Calculated properties

Ba2MnBr6 (P21/c) | HSE | calculated minimum direct band gap 4.75 eV
Ga3Au4CaBa2 (No. 115) | r²SCAN | ratio of absorption cross-section to particle volume for a small sphere suspended in water at wavelengths of 400 to 700 nm 25 μm²/μm³ | ratio of absorption cross-section to particle volume for a small sphere suspended in water at wavelengths of 700 to 1350 nm 5.9 μm²/μm³
CoGaSn (F-43m) | r²SCAN | unscreened Drude plasma frequency ħω_p 6.39 eV | lowest plasmon frequency 15.43 eV | total solar absorptance of an opaque surface 39 % | VLT (10 nm film) 26 % | mean ε2 over 800–2500 nm (interband only, no Drude term) 17
VPbSbO6 (No. 149) | r2SCAN shifted to the HSE06 gap | refractive index in the long-wavelength limit 2.41 | high-frequency dielectric constant 5.79 | refractive index at 589 nm 2.69 | long-wavelength birefringence 0.024 | birefringence at 589 nm 0.119 | direct optical absorption onset E_onset at 1 μm⁻¹ 2.30 eV
GaPtMgCa (No. 36) | r²SCAN (remark: metallic, and in good metals electrons carry most of the heat) | bulk modulus divided by modulus of rigidity 2.27 | longitudinal wave speed cL 3.80 km/s | sound velocity vT (shear mode) 2.00 km/s | average sound velocity 2.24 km/s | Debye temperature (ΘD) 243 K | minimal lattice thermal conductivity (k_min) 0.58 W m-1 K-1
C8H10O4 (No. 2) | r2SCAN+rVV10 shifted to the HSE06 gap | refractive index at 589 nm at 32° to the c axis 1.56 | 589 nm refractive index along an indicatrix axis inclined at 48° to b 1.61 | n (λ = 589 nm, E at 20° to a) 1.76
BaPb3Te4 (Cmmm) | r2SCAN+rVV10 | n(Ba 5p) per atom summed over filled states 6.0 | Ba 5p-band center vs. VBM (occupied states) -12.80 eV | n(Pb 6s) per atom summed over filled states 2.0 | Pb 6s-band center vs. VBM (occupied states) -7.25 eV | n(Pb 6p) per atom summed over filled states 1.8 | n(Te 5s) per atom summed over filled states 1.8
Fe7Sb10O18Br8 (P-1) | r2SCAN+U+rVV10 shifted to the HSE06 gap | refractive index in the long-wavelength limit 2.14 | high-frequency dielectric constant 4.58 | refractive index at 589 nm 2.23 | long-wavelength birefringence 0.108 | birefringence at 589 nm 0.137 | direct optical absorption onset E_onset at 1 μm⁻¹ 3.37 eV